Task: estimate the HSE06@PBE result for a sheet of InGaSe2 (remark: doubtful).
Answer: electron affinity χ 4.1 eV

Task: estimate the PBE result for In1 Mn2 Na1 Te4 (space group I-42m).
Answer: average electron effective mass 0.93 m0

Q: What does PBEsol give for hcp Ag (space group P63/mmc)?
A: The mean density of states in a window of roughly ±0.2 eV centred on E_F is 0.281 states/eV per atom and the average band velocity magnitude at E_F is 13.29 10⁵ m/s.

Task: estimate the PBE result for La2Ir2Ga3Sb3 (space group Cm) (+2% biaxial strain in the (001) plane, other dimensions held).
Answer: mean density of states in a window of roughly ±0.2 eV centred on E_F 0.362 states/eV per atom, E_strained − E_unstrained 9.947 meV atom⁻¹ and average in-plane stress (tensile positive) 3.442 GPa

Task: estimate the PBEsol result for SnSi3C2Ge2 (space group P3m1) (+2% biaxial strain in the (0001) plane).
Answer: mean density of states in a window of roughly ±0.4 eV centred on E_F 0.120 states/eV per atom

Q: What does PET-OMAD-S (machine-learned potential) give for an ultrathin sheet of ordered WSe1.5S0.5 (remark: without LO-TO splitting)?
A: The top zone-centre optical mode is 390 cm-1.

Task: estimate the r2SCAN+rVV10 result for In1 Sb1.
Answer: bulk modulus B_0 45 GPa
Experimentally, it has a bulk modulus of 47.4 GPa (zincblende).

Task: estimate the LAK result for Al2 As1 In2 P3 (space group R3m) ((0001) biaxial strain, ε = -3.6%).
Answer: average electron effective mass 0.31 m0